Simulation summary

Q: What does r²SCAN ΔSCF on r²SCAN+rVV10 geometries give for an S atom (bonded to 2 H, and to 2 Rh of the surface) of intact adsorbed H2S on clean (111) surface of rhodium (areal coverage of 1.01 per square nanometer) (remark: not checked against measurements; at best metastable, as a reacted form is lower)?
A: The work-function-corrected S 2p3/2 binding energy shift vs. S with 2 bonded H neighbours in H2S vapour (Φ of the adsorbate-free surface added) is -0.84 eV, the initial-state S 2p3/2 binding energy shift (vs. S bound to 2 H in gaseous H2S, work function of the adsorbate-free surface added) is 3.12 eV and the S 2p3/2 binding-energy shift due to final-state effects, relative to sulfur bonded to 2 hydrogen atoms in gaseous H2S, after adding the work function of the surface without adsorbates is -3.96 eV.

Task: estimate the rev-vdW-DF2 result for loss of one Br atom from adsorbed SiBrCH3 to the surface, forming SiCH3* and Br*, on Si-terminated NbSi2(10-12) (remark: not checked against measurements).
Answer: surface reaction energy ΔE, each adsorbate in its own cell -0.96 eV

Q: What does PBEsol ΔSCF on r²SCAN+rVV10 geometries give for an O atom (bonded to H, and to Si of the surface) of intact adsorbed OH on bare NiSi(010), in the setting Pnma, whose b is the shortest axis (coverage 0.89 per nm²) (remark: not checked against measurements; the thin slab distorts; the surface is metastable, as it has a lower form)?
A: The work-function-corrected O 1s binding energy shift vs. O with 2 bonded H neighbours in H2O vapour (Φ of the adsorbate-free surface added) is -3.67 eV.

Q: What does r²SCAN+rVV10 give for wurtzite-type ZnS with calcium substituted on 16.7% of the cation sites (fully relaxed, single Zn40Ca8S48 SQS) (remark: not checked against measurements)?
A: The piezoelectrically stiffened longitudinal sound velocity along the c axis is 4.95 km s⁻¹.

Task: estimate the HSE06 hybrid DFT result for a vacant O site (Va(O)) in cubic Y2O3 (charge -1, spin 1/2, about C1 symmetry, nucleus: Y with 6 O at 2.24 to 2.38 Å, 3.9 Å from the atom with the most spin) (remark: hardly checked against measurements for such a metal; the orbital term is left out, and may be large; the isotropic part lacks core polarization).
Answer: ⁸⁹Y hyperfine A-tensor eigenvalue of smallest magnitude -8.47 MHz, intermediate-magnitude principal component of A(⁸⁹Y) -9.45 MHz and largest-magnitude principal component of A(⁸⁹Y) -14.2 MHz

Q: What does transition-state theory on r²SCAN+rVV10 give for H2 adsorbed on a full inhibitor layer of butylphosphonic acid (bound by BuPO3H2 + OH* → PC4H10O3* + H2O; 4.7 per nm²) on amorphous Ta2O5 with 4.7 OH per nm² (1.27 nm² cell, gas at 10 Pa) (remark: this method missed its lab check on layers' densities and losses; one patch of a glass that a learned potential made; the reference surface relaxed to a lower form; the slab has a lower form)?
A: The lg θ_eq for molecular adsorption at 250 °C, with no reactions considered is -7.7.

Task: estimate the CCSD(T)//ωB97X-D3(BJ) result for the gas-phase dissociative ionization e⁻ + CF3CH=CHF → CF3⁺ + CHF=CH + 2 e⁻ (parent molecule: (E)-1,3,3,3-tetrafluoropropene).
Answer: thermochemical threshold at 0 K 13.82 eV

Q: What does LAK on r²SCAN geometries give for an O atom (bonded to 1 In, 1 Ga and 1 Zn; 3.09 Å from the defect) at an O vacancy holding one H (charge +1; as H on metal; the missing O was bonded to 2 In, 1 Ga and 1 Zn; nearest metals Ga at 1.8 Å, Zn at 2.0 Å, In at 2.5 Å, In at 3.1 Å and In at 3.7 Å) in a-InGaZnO4 at a low density of 5.24 g/cm³ (remark: such values missed their lab check; a learned potential made the glass)?
A: The C_Q(¹⁷O) is 4.82 MHz.

Task: estimate the rev-vdW-DF2 result for the bond scission of adsorbed CH3NCCH2 that gives CH3NCCH* and H* on ruthenium (10-11) (remark: not checked against measurements).
Answer: surface reaction energy ΔE, each adsorbate in its own cell -0.29 eV

Q: What does HSE06 on r²SCAN geometries give for Ru migration by the vacancy mechanism in ZrN in Fm-3m (on Zr's site, paired with a vacancy of Zr) (remark: not checked against measurements; a lower path may be missing; a hybrid on so coarse a k-mesh is unreliable in a metal; activation energies built on it missed their lab check)?
A: The barrier to long-range 3D migration is 3.01 eV and the peak energy of the highest impurity–vacancy exchange step, measured from the most strongly bound impurity–vacancy pair is 3.01 eV.

Task: estimate the PBEsol ΔSCF on r²SCAN+rVV10 geometries result for an N atom (bonded to 2 C and Ti, and to Ir of the surface; one of 2 alike) of intact adsorbed Ti(NMe2)4 on p(2×2)-O/Ir(111) (0.25 ML, fcc hollow) (areal coverage of 0.98 per square nanometer) (remark: not checked against measurements; partly dissociated, with a bond stretched by over 18%).
Answer: N 1s core-level shift (CLS) from N bonded to 2 C and one Ti in an isolated TDMAT molecule, referred to the vacuum level by adding the adsorbate-free slab's work function 0.68 eV

Task: estimate the r2SCAN meta-GGA result for a free-standing 1.84 nm thick (111) film of CoSi2 in Fm-3m (18 atomic layers, both faces Si-terminated and cut 0.77 Å above the next Co layer, with 8.2 F atoms/nm² adsorbed in an ordered layer on the top face, 300 K, current along [1-21]) (remark: not checked against measurements; partly reconstructed from the ideal cut).
Answer: ballistic electrical conductance per unit width with a rigid -0.2 eV shift of the Fermi level 16.6 G₀/nm, ballistic electrical conductance per unit width with a rigid -0.1 eV shift of the Fermi level 16.6 G₀/nm, ballistic electrical conductance per unit width with a rigid +0.1 eV shift of the Fermi level 15.3 G₀/nm and ballistic electrical conductance per unit width with a rigid +0.2 eV shift of the Fermi level 14.2 G₀/nm

Task: estimate the r2SCAN meta-GGA result for an In atom (bonded to 6 O; 3.59 Å from the defect) at an O vacancy holding two H (charge 0; as two H on metals; the missing O was bonded to 3 In and 1 Ga; nearest metals Ga at 1.9 Å, In at 2.3 Å, In at 2.6 Å, In at 2.6 Å and Ga at 3.3 Å) in amorphous In-Ga-Zn-O (In:Ga:Zn = 2:1:2) (remark: such values missed their lab check, which had only other elements; a learned potential made the glass; the sign means little, as η is near 1).
Answer: ¹¹⁵In quadrupolar coupling constant C_Q 118 MHz and η_Q 1

Task: estimate the DD-r²SCAN result for Mn on the Ga site (Mn(Ga)) in β-Ga2O3 (gallium site having 6 oxygen neighbours, mean distance 2.00 Å, excess of spin-up over spin-down worth 3 μB at charge +1 and 4 μB at charge 0).
Answer: ΔQ in the one-dimensional configuration coordinate diagram (+1/0) 2.06 amu^½ Å and peak atomic displacement for the +1/0 charge-state pair 0.24 angstrom

Q: What does r²SCAN+rVV10 give for the short-circuited Zr/wz-GaN/Zr heterostructure with all layers (0001)-oriented (8 cation planes thick, hcp Zr strained to fit the film, single domain, planes counted from the interface that the polarization points away from) (remark: not checked against measurements; an electrode reconstructed; an interface reacted)?
A: The out-of-plane polar shift between the cation and anion sublattices at cation layer 7 is 0.69 angstrom and the out-of-plane polar shift between the cation and anion sublattices at cation layer 8 is -3.57 angstrom.

Q: What does PBE0-D3(BJ)//ωB97X-D3(BJ) give for the gas-phase dissociative electron attachment e⁻ + InEt2(hmds) → InEt(hmds)⁻ + C2H5 (hmds: bis(trimethylsilyl)amido) (remark: not checked against measurements)?
A: The thermochemical threshold at 0 K is 0.57 eV.